DFT results

1. SiH3(NEt2) adsorbed on Ir(111), with a quarter layer of O in fcc hollows (2×2), molecular adsorption, coverage 0.98 nm⁻²: r²SCAN+rVV10 (remark: at best metastable, as a reacted form is lower in r2SCAN+rVV10) shortest bond from adsorbate H to surface Ir 1.83 Å, largest change in C-H bond length on adsorption 0.156 Å, largest change in C-N bond length on adsorption -0.070 Å, largest change in Si-N bond length on adsorption 0.036 Å